First-principles data

We ran r2SCAN on IrO5P in C2/c, no. 15 and found that its Ir-5d N(EF) per eV per Ir atom is 0.83, its P-3p N(EF) per eV per P atom is 0.011 and its O-2p N(EF) per eV per O atom is 0.16. We ran r2SCAN+rVV10 on BiMgCa in I4/mmm, no. 139 and found that its mean Ca Bader volume is 15.7 Å3, its mean Mg Bader volume is 14.1 Å3 and its mean Bi Bader volume is 53.8 Å3.